DFT results

crystal & symmetry & theory & bulk elastic modulus [GPa] \\
\hline
MnZn3 & P63/mmc & r2SCAN & 94 \\
La2Rh3ZnGe4 & P-4m2 & r2SCAN & 124 \\
CsRbSnTeS$_2$ & C2/m, No. 12 & r2SCAN+rVV10 & 15 \\
intermetallic La$_2$YAl & P4/mmm, No. 123 & r2SCAN & 42 \\
intermetallic YbPtSn & P-62m, No. 189 & r2SCAN & 101 \\
BaZn2AlGe & I4mm & r2SCAN & 56 \\
intermetallic NiPtGa$_6$ & C2/m, No. 12 & r2SCAN & 83 \\
silver chromium oxide (AgCr$_2$O$_6$) & P-1, No. 2 & r2SCAN+U & 24 \\
Cs$_2$ReF$_6$ (cesium hexafluororhenate(IV)) & P-3m1, No. 164 & r2SCAN & 26 \\
Al2 Co2 Cu2 Hf1 Ti1 & P$\bar{4}$m2, no. 115 & r2SCAN & 151 \\
La$_2$O$_2$(CO$_3$) (lanthanum dioxycarbonate) & Cmcm, No. 63 & r2SCAN & 115 \\
intermetallic Mg$_8$IrGa$_2$ & C2/m, No. 12 & r2SCAN & 54 \\
Hf3Co2In3 & P-62m & r2SCAN & 123 \\
NbVSe4 & P-6m2 & r2SCAN+rVV10 & 43 \\
intermetallic Sc$_2$Ir$_2$Zn & Immm, No. 71 & r2SCAN & 150 \\
Y2Ni3ZnGa4 & P-4m2 & r2SCAN & 113 \\